Simulation summary

Pb3ZrTi2O9 in Pm / mBJ (remark: doubtful) / hole conductivity effective mass (directional harmonic mean) 0.627 m_e
AlGa3O6 in Cm, biaxial ε∥ = +1%, (010) plane / PBE / hole conductivity effective mass (directional harmonic mean) 3.338 m_e
Cd5SnS2Se4 in P3m1 / PBE (remark: doubtful) / hole conductivity effective mass (directional harmonic mean) 1.619 m_e
Ti2N2O in Cmc21, ε_[100] = +2%, uniaxial / PBEsol (remark: doubtful) / hole conductivity effective mass (directional harmonic mean) 1.864 m_e
GaBN2 in P-4m2 / r²SCAN / hole conductivity effective mass (directional harmonic mean) 0.535 m_e / VRH shear modulus G 182.7 GPa / VRH-averaged elastic modulus E 446.6 GPa / elastic stiffness constant C11 535.1 GPa / elastic stiffness constant C12 60.80 GPa
tin(IV) oxide in P6222 / PBE (remark: doubtful) / hole conductivity effective mass (directional harmonic mean) 6.354 m_e
Al3P2As in P3m1 / PBE+D4 / hole conductivity effective mass (directional harmonic mean) 0.378 m_e
ZrGeSi2O8 in C2/m / r²SCAN / hole conductivity effective mass (directional harmonic mean) 1.507 m_e
HfZrSi2O8 in I-4m2 / mBJ / hole conductivity effective mass (directional harmonic mean) 2.946 m_e
Bi2InGaO6 in P-6m2 / PBE / hole conductivity effective mass (directional harmonic mean) 1.384 m_e
Ge3Si7 in Cm, ε_[010] = -1.6%, uniaxial / r²SCAN / hole conductivity effective mass (directional harmonic mean) 0.183 m_e
Li2TaNbO6 in R-3, at 8 GPa / PBEsol / hole conductivity effective mass (directional harmonic mean) 0.725 m_e